compound & system & theory & ¹³C isotropic hyperfine parameter a$_{iso}$ [MHz] & b(¹³C) (where A∥ = a + 2b) [MHz] & spin density integrated over the atom's Voronoi cell [electrons] \\
\hline
4H-silicon carbide & O–Cl defect pair (O$_\text{i}$–Cl$_\text{C}$), 4H polytype, charge 0, spin 1/2, on the quasi-cubic site of C, about Cs symmetry, nucleus: C with 4 Si at 1.87 to 1.89 Å, 4.34 Å from the atom with the most spin, mean of 2 alike & DD-PBE0 on HSE06 geometries & 32.7 & 1.05 & 0.014 \\